{"formula": "wurtzite InSb(11-20) slab", "case": "4.6-Å-thick slab", "xc": "DFT (r2SCAN)", "EA [eV]": 3.62, "experimental value": "InSb (zincblende, F-43m): electron affinity = 4.59 eV (298 K)"}
{"formula": "CuPt-ordered Al₀.₅Ga₀.₅As(11-20) slab", "sg": "R3m", "case": "8.0-Å-thick slab", "xc": "RPBE+D3", "EA [eV]": 3.86}
{"formula": "In2GaSe2S", "sg": "Cm", "case": "sheet, 2 layers", "xc": "PBE+D3(BJ)", "remark": "doubtful", "EA [eV]": 4.37}
{"formula": "GaTe", "sg": "R3m", "case": "sheet, 3 layers", "xc": "DFT (LDA)", "remark": "doubtful", "EA [eV]": 4.33}
{"formula": "skippenite (Bi₂Se₂Te)", "case": "isolated sheet, 3-layer", "xc": "HSE06@PBE", "EA [eV]": 4.61}
{"formula": "ordered Hf₀.₇₅Ti₀.₂₅O₂(010) slab", "sg": "Immm", "case": "10.0-Å-thick slab", "xc": "DFT-PBEsol", "EA [eV]": 5.18}
{"formula": "chalcopyrite MgSiN₂(110) slab", "case": "6.5-Å-thick slab", "xc": "HSE06@PBE", "EA [eV]": 2.55}
{"formula": "InAlAsSb(11-20) slab", "sg": "P3m1", "case": "8.5-Å-thick slab", "xc": "DFT-PBEsol", "EA [eV]": 3.96}
{"formula": "BN", "case": "sheet", "xc": "RPBE", "EA [eV]": 1.09}
{"formula": "NiNbO₄(001) slab", "sg": "P2/c", "case": "9.9-Å-thick slab", "xc": "DFT-PBEsol", "EA [eV]": 6.71}
{"formula": "Mg₃SSeTe(100) slab", "sg": "Imm2", "case": "8.5-Å-thick slab", "xc": "DFT-PBEsol", "EA [eV]": 3.45}
{"formula": "Sr₂TiSnO₆(100) slab", "sg": "I4/m", "case": "11.2-Å-thick slab", "xc": "DFT-PBE", "EA [eV]": 3.56}
{"formula": "InGa₅Te₆", "sg": "Cm", "case": "isolated sheet, 2-layer", "xc": "optB88-vdW", "EA [eV]": 3.82}
{"formula": "ScBiSb₂Te₆", "case": "neutral Te vacancy (site 3 of 6) in a sheet, calculated in a cell of 20 atoms", "xc": "hybrid DFT (HSE06)", "remark": "doubtful", "EA [eV]": 4.29}
{"formula": "HgZn₂SeTe₂(100) slab", "sg": "Imm2", "case": "6.4-Å-thick slab", "xc": "DFT-PBE", "EA [eV]": 3.81}
{"formula": "GeSb₂Te₄", "sg": "R3m", "case": "isolated sheet, 1L", "xc": "optB86b-vdW", "remark": "doubtful", "EA [eV]": 5.09}